Calculated properties

Formula & Space group & System & Method & Result \\
\hline
MnPSe$_{4}$ & No. 12 & ultrathin sheet, 2-layer-thick film & LDA & density of states within about 0.2 eV of the Fermi level 0.242 states/eV per atom; spin polarisation near the Fermi level -1.76 %; largest spin moment on one atom 2.573 μB \\
CaPdAgSi$_{2}$ & No. 119 & (100) slab, 10.5 Å thick layer & LDA & density of states within about 0.2 eV of the Fermi level 0.537 states/eV per atom \\
MgHfZn & No. 129 & (100) slab, 6.4 Å thick layer & GGA-PBEsol & density of states within about 0.2 eV of the Fermi level 0.772 states/eV per atom \\
IrCo$_{4}$Ni$_{2}$ & No. 160 & - & r²SCAN & density of states within about 0.2 eV of the Fermi level 0.938 states/eV per atom; spin polarisation near the Fermi level -59.42 %; largest spin moment on one atom 2.000 μB \\